| Formula | Symmetry | Case | Functional | Remark | Result |
|---|---|---|---|---|---|
| Ga6PNAs4 | #8 | - | RPBE | doubtful: it includes the strain energy of another functional's geometry | energy of mixing from Ga3PAs2 and Ga3NAs2 in the Cm structure 16.16 meV/atom |
| niningerite (MgS) | - | point defect Sb_S, 1 out of 27 | DFT-PBE | - | net spin moment of the cell 0.999 μB; largest spin moment on one atom 0.243 μB |